1. rhombohedral LiTaTeO6 (R3), element: Cu: the filling of voids (r2SCAN) Cu atoms taken up per formula unit 1
2. InVO4 (Cmcm), element: Cu: the filling of voids (r2SCAN) Cu atoms taken up per formula unit 1